| formula | space group | measured | functional | remark | E$_f$ [eV per atom] |
|---|---|---|---|---|---|
| Al$_4$P$_3$As | Amm2, #38 | - | PBE | - | -0.59 |
| YLuO3 | P63/mmc | - | LDA | doubtful: it includes the strain energy of another functional's geometry | -3.83 |
| SrCaZr$_2$O$_6$ | P4/mmm, #123 | - | r²SCAN | - | -3.47 |
| Al$_2$YSc$_3$O$_9$ | P3m1, #156 | - | PBEsol | - | -3.19 |
| SrCaTi$_2$O$_6$ | Imm2, #44 | - | rSCAN | doubtful: it includes the strain energy of another functional's geometry | -3.42 |
| CsCoMnF$_6$ | Imma, #74 | - | PBE+U | - | -2.77 |
| Fe$_3$Co$_2$Ni | P$\bar{3}$m1, #164 | - | r²SCAN | doubtful: it includes the strain energy of another functional's geometry | -0.11 |
| orthorhombic tridymite (SiO2) | C2221 | SiO2 (trigonal, P3121): formation enthalpy = -910.86 kJ/mol, or -3.1468 eV/atom (298 K) | PBE | - | -2.81 |
| CuMg$_4$As$_3$ | P$\bar{6}$m2, #187 | - | LDA | doubtful: it includes the strain energy of another functional's geometry | -0.23 |
| TlCuO | Pmmm, #47 | - | LDA | - | -0.53 |
| Pb$_2$SnMg$_2$S$_5$ | R3m, #160 | - | PBEsol | - | -0.85 |
| B$_2$NAs | P$\bar{6}$m2, #187 | - | r²SCAN+rVV10 | doubtful: two programs disagree under rev-vdW-DF2 | 0.64 |
| Sn3Zr2TiO9 | Amm2 | - | r²SCAN+rVV10 | doubtful: it includes the strain energy of another functional's geometry | -2.62 |
| Sm$_3$FeO$_6$ | Cmc2$_1$, #36 | - | PBE+U | - | -3.35 |
| LaYAl$_2$O$_6$ | P4/mmm, #123 | - | PBE | - | -3.25 |
| MnFePd$_6$ | P4/mmm, #123 | - | LDA | doubtful: it includes the strain energy of another functional's geometry | -0.09 |